With r²SCAN, we obtain for La2RhZn7 (space group P-4m2) a states at the Fermi level per eV per atom of its element (La 5d) of 1.20, a states at the Fermi level per eV per atom of its element (La 4f) of 0.11, a states at the Fermi level per eV per atom of its element (Rh 4d) of 0.60 and a states at the Fermi level per eV per atom of its element (Zn 3d) of 0.011.

With HSE06, we obtain for Ag(NH3)2F·2NH3 (space group Pnna) a computed least direct gap of 4.45 eV and a computed band gap with spin-orbit coupling of 4.44 eV.

With HSE06, we obtain for CrPSe (space group P213) a computed band gap of 1.8 eV.

Calculations on ThI3Cl (space group C2/m) with r2SCAN+rVV10 yield an electrons per atom (filled shells, Th 6d) of 2.2, an electrons per atom (filled shells, Th 5f) of 0.6, a band centre from the valence band top (filled shells, Th 5f) of -1.60 eV, an electrons per atom (filled shells, I 5p) of 5.2, a band centre from the valence band top (filled shells, I 5p) of -1.50 eV and an electrons per atom (filled shells, Cl 3p) of 5.3.

With r²SCAN, we obtain for Pd8In2Bi (space group P4/mmm) a nearest neighbours (Pd–Bi) of 2.76 Å, a nearest neighbours (Pd–In) of 2.82 Å and a nearest neighbours (Pd–Pd) of 2.82 Å.

With r²SCAN, we obtain for Sb-121 Mossbauer data on Au3Sn3Sb (space group P21/m) an isomer shift against InSb (Sb) of -2.42 mm/s, a quadrupole coupling (Sb) of -5.79 mm/s, a field gradient Vzz (Sb) of 13.2 ×10²¹ V/m² and a field gradient's asymmetry (Sb) of 0.59.

Calculations on C2H18CoN2O12S2 (space group P-1) with r2SCAN+U+rVV10 yield an other spins edge below the valence band top of 0.48 eV and an other spins edge above the conduction band bottom of 1.35 eV.

Calculations on Sc2PTe2 (space group R-3m) with r2SCAN+rVV10 yield a formation energy of -1.3 eV/atom.

Calculations on Lu2Co(SO4)2(TeO3)2 (space group P-1) with r2SCAN+U shifted to the HSE06 gap yield a refractive index at long wavelengths of 1.80, an electronic permittivity of 3.23, a refractive index at 589 nm of 1.82, a birefringence at long wavelengths of 0.093, a birefringence at 589 nm of 0.103 and a Abbe number of 42.

Calculations on ScZrW4 (space group F-43m) with r²SCAN yield a formation energy of 0.0 eV/atom.

With r²SCAN, we obtain for IrP3O9 (space group Cc) a formation energy of -1.9 eV/atom.

Calculations on BaCuBe2F8 (space group C2/m) with r²SCAN yield an electron density of states mass of 15 m_e, an effective density of conduction states at 300 K of 1.4e+21 per cm³, a distance to the next conduction band of its spin of 3.83 eV, a distance to the conduction bottom of the other spin of 3.79 eV, a hole mass of 15 m_e and a hole density of states mass of 13 m_e.

With r2SCAN+U shifted to the HSE06 gap, we obtain for Mg2CoV2O8 (space group Cmce) an onset of direct absorption at 1 per μm of 3.82 eV, a computed onset above band gap of 0.14 eV, an onset of direct absorption at 10 per μm of 4.19 eV, a direct absorption at 589 nm of 0.00 per μm and an efficiency of an ideal solar cell 0.5 μm thick by direct absorption of 0.2 %.

Calculations on C26H26N2S4 (space group P1) with r2SCAN+rVV10 yield a nearest neighbours (C–H) of 1.08 Å, a nearest neighbours (C–C) of 1.34 Å, a nearest neighbours (C–N) of 1.46 Å and a nearest neighbours (C–S) of 1.73 Å.

With HSE06, we obtain for AgTa2O6 (space group P4/mmm) a computed gap of one spin of 3.83 eV.

Calculations on CuPO4 (space group P21/c) with HSE06 yield a computed least direct gap of 1.82 eV and a computed band gap with spin-orbit coupling of 1.66 eV.

Calculations on ZrPdCuAl (space group P-6m2) with r²SCAN yield a unscreened plasma energy of free electrons of 3.53 eV, a least unscreened plasma energy over polarisations of 2.39 eV, a lowest plasmon of 14.08 eV, a sunlight absorbed by an opaque piece of 48 %, a daylight through a 10 nm film of 26 % and a width of hyperbolic range of 0.00 eV.

Calculations on Tl2Y2US6 (space group C2/m) with r2SCAN+rVV10 yield a formation energy of -1.7 eV/atom.

With r²SCAN, we obtain for KF2 (space group C2) a formation energy of -2.0 eV/atom.

Calculations on Eu2InSbO7 (space group Imma) with HSE06 yield a computed least direct gap of 2.62 eV.

Calculations on Ca3Ag2Zn (space group P4/mmm) with r²SCAN yield a width of hyperbolic range of 0.00 eV and a mean interband ε2 from 800 to 2500 nm of 9.3.

Calculations on SrLa5F17 (space group P1) with r²SCAN yield an electron density of states mass of 36 m_e, an effective density of conduction states at 300 K of 5.4e+21 per cm³, a distance to the next conduction band of 0.02 eV, a hole mass of 4.5 m_e, a hole density of states mass of 5.8 m_e and an effective density of valence states at 300 K of 3.5e+20 per cm³.

With r2SCAN+U, we obtain for Ba3Mn2ZrO9 (space group P63/mmc) an electron density of states mass of 17 m_e, an effective density of conduction states at 300 K of 1.8e+21 per cm³, a distance to the next conduction band of its spin of 0.00 eV, a hole mass of 2.1 m_e, a hole density of states mass of 2.0 m_e and an effective density of valence states at 300 K of 6.9e+19 per cm³.

With r²SCAN, we obtain for Y3Pt3Si2 (space group Pnma) a mean Bader basin volume (Y) of 15.3 Å³, a mean Bader basin volume (Pt) of 27.5 Å³ and a mean Bader basin volume (Si) of 15.0 Å³.

Calculations on β-RbNdMo2O8 with r²SCAN yield an electron mass (along a) of 2.0 m_e, an electron mass (along c) of 2.2 m_e and an electron mass (along b) of 32 m_e.

With r²SCAN, we obtain for Ca3Zn6Ga5 (space group Pmmn) a mean Bader basin volume (Ca) of 13.7 Å³, a mean Bader basin volume (Zn) of 18.2 Å³ and a mean Bader basin volume (Ga) of 21.5 Å³.

Calculations on BaAg(SeO3)2 (space group C2/c) with r²SCAN yield an electron mass (at 21° from the normal to the ab plane) of 4.5 m_e, an electron mass (along b) of 10 m_e and an electron mass (at 8° from [10−1]) of 34 m_e.

Calculations on C4H6ClN3O5 (space group Pca21) with r2SCAN+rVV10 yield an energy above hull of 527 meV/atom, a cohesive energy of 4.26 eV/atom and a density of 1.91 g/cm³.

With r²SCAN, we obtain for DyPS4 (space group I41/acd) (remark: 4f levels left out) a gap slope with pressure of 28.1 meV/GPa, a computed gap slope with log volume of -1.27 eV, a computed least direct gap slope with log volume of -1.41 eV and a hydrostatic bulk modulus of 45.2 GPa.

With r2SCAN+rVV10, we obtain for C16H20O2P2 (space group P21/c) a mean Bader basin volume (C) of 9.9 Å³, a mean Bader basin volume (H) of 6.7 Å³, a mean Bader basin volume (P) of 25.2 Å³ and a mean Bader basin volume (O) of 13.5 Å³.

Calculations on Rh4Pt4In (space group I4/mmm) with r²SCAN yield a net magnetic moment of 0.1 μB/atom.

With r²SCAN, we obtain for MgTa2Ir3Sb3 (space group Cc) a volume of 20 Å³/atom.